Simulation summary

At the DFT-r2SCAN level, Ti3C2O (space group C2/m, #12) shows a theoretical band gap of 0.00 eV.

According to r2SCAN+SOC, indium on the aluminum site in ZrNbAlC (zirconium niobium aluminum carbide) (space group P63mc, #186) (1/8 substitution) has a substitution energy of 0.07 eV.

According to AM05, tantalum on the vanadium site (9-fold site) in V3Al intermetallic (space group P4/mmm, #123) (x_Ta = 16.7%) has a density of states within about 0.4 eV of the Fermi level of 0.858 states/eV per atom.

At the DFT (LDA) level, Hf2TaIr intermetallic (space group P4/mmm, #123) (remark: doubtful: it includes the strain energy of another functional's geometry) shows an energy of formation of -0.46 eV/atom.

At the DFT-r2SCAN level, Ca3UO6 (space group R-3) shows a theoretical widest gap near the Fermi level of 2.513 eV and a theoretical gap between filled and empty levels of 2.513 eV.

At the DFT-HSE06 level, Ta2TiNb12 intermetallic (space group I4/m, #87) shows a theoretical band gap of 0.00 eV.

At the DFT (LDA) level, the (010) facet of HgN2 (mercury nitride) (space group C2/m, #12) (8.7 Å thick) shows an electron affinity of 3.53 eV.

At the DFT-HSE06 level, a (11-20)-oriented ordered Mg0.5Cd0.5Se0.75Te0.25 surface (space group R3m, #160) (6.5 Å thick) shows a surface energy of 0.37 J/m2.